Simulation summary

Q: What does HSE06-D3(BJ)//r2SCAN+rVV10 give for the etch step (*Ge)(*Si)(*SiH)SiF + HF(g) + H2O(g) → (*Ge)(*SiH)SiF2 + *SiH + H2O(g) (HF breaking the Si-Si back bond, with H2O as the proton's relay; Ge in place of one of the site's Si neighbours) on Si(100)(2×1)-H, one H atop each dimer atom (simulation cell with a 1.18 nm² cross-section parallel to the surface) (remark: r2SCAN+rVV10 missed its lab check on barriers; a higher saddle may lie on the way; the saddle covers only a later part of the step; the saddle covers only part of the step)?
A: The backward barrier from the adsorbed product state is 1.48 eV.